InAl3As4 (P-43m), Ir on Al's site, an ordered alloy | DFT-r2SCAN | nearest-neighbour Ir–As distance, charge state +2 2.39 Å | Ir off-site displacement, q = +2 0.01 Å | nearest-neighbour Ir–As distance, charge state +1 2.41 Å | Ir off-site displacement, q = +1 0.02 Å